cobalt disilicide (CoSi2) (space group Fm-3m, No. 225), Ni solute, element-rich limits at μ_i = μ_i(pure element) or where a vacancy formation energy reaches zero, other compounds neglected
functional: PBEsol on r2SCAN geometries
remark: the same calculation in r2SCAN missed its lab check; this route is in doubt
Co-rich equilibrium activation enthalpy of diffusion via V_Co, with its most stable site as the zero of energy: 5.87 eV
activation energy for Si-vacancy-mediated diffusion at equilibrium under Co-rich conditions, referenced to the most stable site: 4.42 eV
activation energy for Co-vacancy-mediated diffusion at equilibrium under Si-rich conditions, referenced to the most stable site: 3.20 eV
Si-rich equilibrium activation enthalpy of diffusion via V_Si, with its most stable site as the zero of energy: 6.96 eV